compound	space group	system	functional	remark	result
InGaSSe	-	2D sheet, under an in-plane biaxial strain of +0.75%	HSE06@PBE	-	theoretical smallest direct gap 2.947 eV
C5Cl3MnO5Sn	P21/c	+1% biaxial strain in the (001) plane	HSE06	-	theoretical smallest direct gap 4.685 eV
Be$_{3}$Zn$_{3}$S$_{4}$Te$_{2}$	P3m1	+0.75% biaxial strain parallel to (0001)	HSE06	-	theoretical smallest direct gap 2.354 eV; energy relative to the unstrained cell 1.046 meV/atom; mean in-plane stress, positive in tension 1.164 GPa
C$_{8}$Br$_{8}$O$_{2}$Te$_{2}$	P-1	-	N12-SX	-	theoretical smallest direct gap 1.637 eV
Mg$_{2}$KAlTe$_{4}$	I-42m	-	HSE06	-	theoretical smallest direct gap 2.563 eV
TiRuRhAl	F-43m	-	HSE03	-	theoretical smallest direct gap 0.376 eV
C34H54Te2	P-1	-	r²SCAN+D3(BJ)	doubtful: the cell isn't fully relaxed	theoretical smallest direct gap 2.328 eV
In$_{2}$GaN$_{3}$	P3m1	-	r²SCAN	-	theoretical smallest direct gap 0.357 eV